At the r²SCAN ΔSCF level, a Hf_i center in monoclinic hafnium dioxide in P21/c (charge +4, atom: Hf with 7 O at 1.96 to 2.36 Å and 1 Hf at 2.67 Å, bonded to the defect's own Hf) (remark: such values missed their lab check, which had only other elements; the frozen core may make Hf's shifts 10 to 20% too large) shows a Hf 4f core-level shift relative to the perfect crystal of 0.94 eV, an initial-state Hf 4f binding-energy shift with respect to the pristine crystal of 1.00 eV and a final-state contribution to the Hf 4f core-level shift relative to the perfect crystal of -0.06 eV.

At the LAK ΔSCF on r²SCAN geometries level, a Hf atom (bonded to 6 O at 1.97 to 2.33 Å and 1 N at 2.54 Å; 2.5 Å into the amorphous HfO2 from the electrode's outer plane) in a stack of a-HfO2 between two TiN(001) contacts (5.2 extra O/nm²) (remark: atoms' shifts narrowly missed their lab check; one small model of the interface; the stack has a lower, rebuilt form; the shift's zero is unsure by a few tenths of an eV; the frozen core made Hf's shifts 21% too large in test molecules) shows a Hf 4f BE shift (reference: mean peak position in amorphous HfO2, 3–5.5 Å from the metal) of -0.38 eV.

According to HSE06 ΔSCF, a Hf atom (bonded to 2 H at 1.92 to 2.00 Å and 6 O at 2.09 to 2.57 Å; bonded to the added H; 1.3 Å into the monoclinic HfO2 from the interface) at an O vacancy with added 2 H (charge -2; 1.2 Å into the monoclinic HfO2 from the interface) in a stack of monoclinic HfO2(001) on amorphous SiO2 (remark: atoms' shifts narrowly missed their lab check; one small model of the interface; the frozen core made Hf's shifts 21% too large in test molecules) has a Hf 4f core-electron binding energy (CEBE) minus its mean inside the monoclinic HfO2 without the defect of -1.94 eV.